amorphous mixed oxide of indium, gallium and zinc in the atomic proportions 1:1:4, Zn atom (bonded to 4 O; 3.56 Å from the defect) at an O vacancy with one H 2.9 Å away (charge -1; as H on metal; the missing O was bonded to 4 Zn; the metals nearest to the vacant site are Zn at 1.1 Å, Zn at 1.6 Å, Zn at 2.2 Å, Zn at 3.2 Å and Zn at 3.3 Å) by r²SCAN (remark: such values missed their lab check; a learned potential made the glass; metals trap two of the electrons, and in HSE06 such forms are almost never as stable as charge +1; includes a lasting rearrangement of the glass; the sign means little, as η is near 1) -> C_Q(⁶⁷Zn) -13.2 MHz, η (EFG) 0.97
amorphous In-Zn-O with In:Zn = 1:3, In atom (with a share of the trapped electrons; neighbours O at 2.21, 2.24 and 2.31 Å; nearest metal Zn at 2.84 Å; 2.73 Å from the defect) at interstitial H (charge -1; as a hydroxyl; nearest metals Zn at 2.3 Å, Zn at 2.4 Å, Zn at 2.4 Å, In at 2.7 Å and Zn at 2.8 Å) by LAK ΔSCF on r2SCAN geometries (remark: not checked against measurements; a learned potential made the glass; it may ionize in a larger cell; metals trap two of the electrons, and in HSE06 such forms are almost never as stable as charge +1; includes a lasting rearrangement of the glass; without the cell's charged background, about 0.2 eV higher per unit of positive charge) -> In 3d XPS binding energy shift vs. the mean over In atoms in the defect-free film -0.59 eV
single S atom on pristine freestanding graphene by transition-state theory on HSE06-D3(BJ) on r2SCAN+rVV10 geometries (remark: not checked against measurements; bonds of the sheet break open; the atom probably desorbs more easily than it passes; rough, by a factor of ten or more; no tunnelling) -> log10 of the jump frequency in s⁻¹ from the landing site over the through-membrane barrier at 25 °C -154.6, log10 of the jump frequency in s⁻¹ from the landing site over the through-membrane barrier at 400 °C -61.7
amorphous mixed oxide of indium, gallium and zinc in the atomic proportions 1:3:6, O atom (bonded to 4 Zn; 2.49 Å from the defect) at an O vacancy with one H 2.5 Å away (charge -1; as H on metal; the missing O was bonded to 1 Ga and 2 Zn; the metals nearest to the vacant site are Zn at 1.3 Å, Ga at 1.7 Å, Ga at 2.8 Å, Zn at 2.9 Å and Zn at 3.4 Å) by HSE06 on r2SCAN geometries (remark: such values missed their lab check; a learned potential made the glass; metals trap two of the electrons, and in HSE06 such forms are almost never as stable as charge +1) -> C_Q (e²qQ/h) of ¹⁷O 2.33 MHz
N_O + F near the interface of amorphous Al$_{2}$O$_{3}$ on amorphous InGaZnO$_{4}$, 6.5 Å into the amorphous InGaZnO4 from interface 1 by r²SCAN (remark: one site in one model; one charge is only metastable; the glass itself may hold the carrier; includes a wider rearrangement of the stack; the same calculation in HSE06 missed its lab check) -> +2/+1 CTL referenced to the VBM of amorphous InGaZnO$_{4}$ 1.57 eV
shorted MIM capacitor with a wurtzite AlN(0001) dielectric and Pt(111) electrodes, 8 cation planes thick, fcc Pt strained to fit the film, abrupt single-domain model, with 1 N added for each outermost cation at its top interface, polarized away from the top interface by RPBE on r2SCAN+rVV10 geometries (remark: not checked against measurements; an electrode reconstructed) -> out-of-plane internal field E$_{int}$ in the film (positive if parallel to the polarization) -3.0 MV/cm
α-aluminium oxide, lead replacing aluminum (PbAl), net spin 1 μB at charge 0 and 0 μB at charge -1 by r²SCAN (remark: such barriers missed their lab check, and real ones can be far lower) -> classical thermal barrier for electron capture from the 1D configuration-coordinate model, starting charge state 0 1.00 eV, Marcus barrier for electron capture in charge state 0 1.14 eV, classical activation energy for hole capture at charge -1, from the CC diagram 1.49 eV, E$_{b}$ (Marcus), hole capture, q = -1 1.10 eV
bare Cu(110), etch step CH3F(g) → CH3 (on 2 Cu) + F (on 2 Cu) (CH3F breaking its C-F bond), 1.08 nm² cell by r2SCAN+rVV10 (remark: its electronic state is in doubt) -> transition-state Bader charge of the reacting Cu atom 0.25 e, transition-state Bader charge of the reacting C atom 0.00 e, transition-state Bader charge of the reacting F atom -0.69 e
two-dimensional MoS$_{2}$ monolayer, one impact of a neutral 25 eV F atom, incident along the normal, on a line that passes 1.44 Å from S at the top and 1.89 Å from S at the top, slab at 0 K, depths below the host's highest atom, negative above it by r2SCAN molecular dynamics (remark: one trajectory, not a mean) -> rise in potential energy 25.6 fs into the simulation 5.25 eV, rise in potential energy 34.8 fs into the simulation 4.85 eV, rise in potential energy 45.3 fs into the simulation 7.10 eV, rise in potential energy 60.6 fs into the simulation 6.51 eV, rise in potential energy 70.8 fs into the simulation 7.27 eV, rise in potential energy 112.2 fs into the simulation 4.83 eV
non-crystalline SiO$_{2}$ bearing 4.1 surface OH groups per nm², reaction (O)2AlCl* + H2O → (O)2Al(OH)* + HCl (co-reactant's ligand exchange; following O-H* + AlCl3 → O-AlCl2* + HCl and then O-H* + O-AlCl2* → (O)2AlCl* + HCl; the grafted Al is bonded to two O and one OH of the surface), 1.45 nm² cell by r2SCAN+rVV10 (remark: one patch of a glass that a learned potential made) -> outward dipole moment change Δμ per cell after the reaction step, relative to the surface before it, excluding any gas-phase product 0.31 e Å
loss of one Cl atom from adsorbed MoCl$_{5}$ to the Mo(321) surface, leaving MoCl$_{4}$* and Cl*, at a hydrogen precoverage of 10.8 atoms per nm², 1.11 nm² cell by RPBE//rev-vdW-DF2 (remark: the saddle has no imaginary mode on a rigid slab; the layer rearranges into a higher form than its reference, and a lower one may exist; the clean surface was searched harder than the layer; the clean surface's value is doubtful; further bonds break past the saddle) -> change in apparent activation energy relative to the clean surface, both measured from the gas phase 2.15 eV
hydroxylated monoclinic HfO$_{2}$($\bar{1}$11) with 2.3 terminal and 2.3 bridging OH/nm², reaction O-H* + O-Zr(OH)3* → (O)2Zr(OH)2* + H2O (condensation; following O-H* + ZrCl4 → O-ZrCl3* + HCl and then O-ZrCl3* + H2O → O-ZrCl2(OH)* + HCl and then O-ZrCl2(OH)* + H2O → O-ZrCl(OH)2* + HCl and then O-ZrCl(OH)2* + H2O → O-Zr(OH)3* + HCl; the grafted Zr is bonded to two O and one OH of the surface), 1.31 nm² cell by r2SCAN+rVV10 -> zero-point energy correction to the activation energy -0.06 eV, zero-point energy correction to the reaction energy to the separated products -0.05 eV
AlSc [Pm$\bar{3}$m], potassium diffusion by exchange with a vacancy, on Sc's site, paired with a vacancy of Sc by r²SCAN (remark: not checked against measurements; may not be converged with the cell's size) -> solute–vacancy binding energy (positive = attractive) 0.22 eV
nitrided SiO$_{2}$ film on the polar 4H-SiC surfaces, interstitial H (charge +1; 1.4 Å into the amorphous SiO2 from the interface at the Si face (0001) of 4H-SiC; nearest its centre are H at 0.0 Å, O at 1.0 Å and Si at 2.4 Å) in a stack by PBEsol on HSE06 geometries (remark: atoms' shifts narrowly missed their lab check; one small model of the interface) -> initial-state O 1s XPS shift produced by the defect at a single atomic site 3.3 Å from its center 0.52 eV, initial-state Si 2p XPS shift produced by the defect at a single atomic site 3.4 Å from its center 0.49 eV, defect-induced O 1s BE shift without final-state effects (one atom 3.5 Å from the defect center, lower signed value of the 2 site types there) 0.44 eV, initial-state O 1s BE shift due to the defect for the atom with the higher of 2 distinct values 3.5 Å from its center 0.94 eV
shorted MIM capacitor with a wurtzite Al$_{0.86}$Sc$_{0.14}$N(0001) dielectric and Ta(111) electrodes, 8 cation planes thick, ordered alloy with zigzag chains of the rarer cation, bcc Ta strained to fit the film, abrupt single-domain model, at the interface that the polarization points toward by r2SCAN+rVV10 (remark: not checked against measurements; an electrode reconstructed) -> area-normalised count of contacts from film scandium to electrode tantalum 11.5 per nm², shortest contact distance between film Sc and electrode Ta atoms 3.42 Å, average Sc–Ta contact length (Sc in the film, Ta in the electrode) 3.63 Å
antiparallel bilayer of H-WTe2 with its upper layer shifted 5/12 of the cell's long diagonal from AbA AcA stacking, sites lettered from the bottom, anions in capitals, AbA BaB is at 1/3 by r2SCAN+rVV10 (remark: not checked against measurements) -> total energy referenced to the AbA BaB-stacked structure 16.06 meV per unit cell, interlayer spacing d (between the facing atomic planes) 3.619 Å
hafnium mononitride [Fm$\bar{3}$m], antimony diffusion by exchange with a vacancy, on Hf's site, paired with a vacancy of Hf, rich limits set by the pure elements or spontaneous vacancies, ignoring other compounds by RPBE on r2SCAN geometries (remark: the same calculation in r2SCAN missed its lab check; diffusion in real samples may be far faster) -> E$_{a}$ for diffusion, equilibrium c$_{v}$, Hf-rich 4.57 eV, E$_{a}$ for diffusion, equilibrium c$_{v}$, N-rich 3.80 eV
zircon-type hafnium orthosilicate, lanthanum replacing hafnium next to a hydrogen interstitial (La$_{Hf}$–H$_{i}$), charge +1, spin 1/2, about C1 symmetry, nucleus: O with 1 Si at 1.66 Å and 2 Hf at 2.19 to 2.30 Å, 2.24 Å from the atom with the most spin by PBEsol on HSE06 geometries (remark: the defect's images may have set the spin's place; the sign means little, as η is near 1) -> ¹⁷O quadrupole coupling constant 3.60 MHz
palladium [Fm$\bar{3}$m], in tension along [111], other stresses relaxed by RPBE -> true stress σ at a tensile strain of 1% 1.44 GPa, true stress σ at a tensile strain of 2.5% 3.54 GPa, true stress σ at a tensile strain of 5% 6.82 GPa, true stress σ at a tensile strain of 7.5% 9.84 GPa
antiparallel CdI$_{2}$-type CaBr$_{2}$ bilayer sliding from AbC AcB to AbC BaC stacking, sites lettered from the bottom, anions in capitals by optB86b-vdW (remark: not checked against measurements; sensitive to the choice of valence shells) -> binding energy between the layers 13.56 meV Å⁻², energy barrier to lateral sliding of the layers 15.35 meV per unit cell, E$_{barrier}$/A for interlayer sliding 1.003 meV Å⁻², maximum interlayer shear stress 210 MPa
initially clean GaAs(110) with 8.9 adsorbed HBr molecules per nm², 1.35 nm² cell by r2SCAN+rVV10 (remark: a rebuilt layer, which a real surface needn't reach) -> mean Bader charge before modification of surface Ga bonded to 1 Br of the added atoms 0.71 e, average Bader charge on surface Ga atoms with 1 added Br, after surface modification 0.94 e, avg. Ga-As back bond length, surface before modification, intact bonds, surface Ga with 1 added Br 2.442 Å, mean bond distance from surface Ga carrying 1 added Br to its back-bonded As neighbors, intact bonds, after modification 2.442 Å
H-Ge(111) surface with each top Ge atom singly terminated, etch step (*Ge)3GeCl + HCl(g) → (*Ge)2GeCl2 + *GeH (HCl breaking the Ge-Ge back bond), 1.25 nm² cell by transition-state theory on r2SCAN+rVV10 (remark: this method missed its lab check on barriers) -> base-10 logarithm of the reaction rate in s⁻¹ per unoccupied site, starting from the gaseous reactant at 1 Torr and 25 °C -27.2, base-10 logarithm of the reaction rate in s⁻¹ per unoccupied site, starting from the gaseous reactant at 1 Torr and 250 °C -14.2, base-10 logarithm of the reaction rate in s⁻¹ per unoccupied site, starting from the gaseous reactant at 1 Torr and 600 °C -7.2, log10 of the forward rate constant (s⁻¹) at 25 °C, starting from the adsorbed reactant -21.3, log10 of the forward rate constant (s⁻¹) at 250 °C, starting from the adsorbed reactant -7.0
amorphous In-Ga-O with In:Ga = 1:1, H that isn't a hydroxyl's at an O vacancy holding one H (charge 0; with one electron trapped on metals) by r²SCAN (remark: not checked against measurements; a learned potential made the glass; such forms are almost never the stable ones; some sites may ionize in a larger cell; some sites have a separate and much higher structure than the next lower charge's) -> mean ¹H A$_{iso}$ over 12 sites 41 MHz, A$_{iso}$(¹H) (min. of 12 sites) 8.0 MHz, A$_{iso}$(¹H) (maximum of 12 sites) 138 MHz, ¹H isotropic HFCC std. dev. (1σ, 12 sites) 45 MHz, isotropic ¹H hfcc, average of the 3 sites where it's bound to 2 In 50 MHz, ¹H isotropic hyperfine interaction, mean for the 5 sites bonded to both 1 In and 1 Ga 18 MHz
reaction 3 HfSi(s) + SiH3CH3(g) → 2 HfSi2(s) + HfC(s) + 3 H2(g) by RPBE//rev-vdW-DF2 (remark: not checked against measurements) -> electronic energy of reaction 0.70 eV, thermodynamic driving force as ΔG of reaction at 200 °C, each gas at 1 bar -0.60 eV, thermodynamic driving force as ΔG of reaction at 300 °C, each gas at 1 bar -0.80 eV, thermodynamic driving force as ΔG of reaction at 400 °C, each gas at 1 bar -1.00 eV